Calculations on tetragonal Ba₄O(O₂)₃ (I4/mmm) with r²SCAN yield a cell volume per atom of 17.7 Å3/atom. Calculations on monoclinic Al₅Si₁₈C₂₀PN₄ (Pm) with HSEsol yield a cell volume per atom of 10.2 Å3/atom.